| Crystal | Symmetry | Functional | Remark | Electron effective mass [mₑ] |
|---|---|---|---|---|
| Y<sub>2</sub>Se<sub>2</sub>Te | Immm | rSCAN | - | 0.40 |
| NbCuO<sub>3</sub> | R-3 | mTASK | doubtful | 2.45 |
| Zr<sub>3</sub>Pb<sub>4</sub>O<sub>10</sub> | I4/mmm | r²SCAN | - | 0.42 |
| BaTaBiO6 | P312 | HSE | - | 0.52 |
| AgLaSeS | P3m1 | r²SCAN+SOC | - | 0.49 |
| SbInS<sub>3</sub> | P2<sub>1</sub>/m | GGA-PBEsol | - | 0.27 |
| LaSi2TaO8 | I-4 | r²SCAN+rVV10 | doubtful | 4.15 |
| Po3TeSe8 | P2/m | r²SCAN+D3(BJ) | - | 0.11 |